Simulation summary

[SevenNet-0 (machine-learned potential)] Ni2AgCu2Al5 (C2/m): shear modulus (Hill average) = 31.07 GPa, Young's modulus (Hill average) = 84.70 GPa, Poisson's ratio (Hill average) = 0.363, longitudinal speed of sound in a polycrystal = 5.066 km/s, transverse speed of sound in a polycrystal = 2.350 km/s, elastic Debye temperature = 324.1 K
[SCAN+rVV10] Tl₂IrSbO₈ (Cmmm): density of states within about 0.4 eV of the Fermi level = 0.154 states/eV per atom, spin polarisation near the Fermi level = 32.49 %, largest spin moment on one atom = 0.997 μB
[PBEsol] Hf4MoC2N3 (I4mm): density of states within about 0.2 eV of the Fermi level = 0.370 states/eV per atom
[r2SCAN] Zr₄N₂O₅ (I4cm), biaxially strained by -2% in the (110) plane: volume = 11.7 Å³/atom
[PBEsol] Sn₃Co₁₂Cr (P4/mmm) (remark: doubtful): magnetic moment = 0.63 μB/atom
[HSE06+D3] C₄H₉NO₄Se (Pc), at a pressure of 3 GPa: longest distance from O to its first shell of neighbours = 1.269 Å, change in volume = -12.32 %
[r2SCAN] MoNb₄Si₃C₈ (P3m1): density of states within about 0.4 eV of the Fermi level = 0.436 states/eV per atom
[r2SCAN+D3(BJ)] P4SO6 (P21/c), at 1 GPa: longest distance from P to its first shell of neighbours = 1.683 Å, change in volume = -6.687 %
[r2SCAN] Ag₆SrF₈ (R-3): electron effective mass = 0.62 m_e
[PET-OMat-S (machine-learned potential)] Mo₅WTiTa (I4mm): formation energy = -0.12 eV/atom
[PBEsol] CaAu4Bi4 (I4/m): volume = 26.0 Å³/atom
[HSE06@PBE] KCaBi (P4/nmm): calculated smallest direct gap = 1.639 eV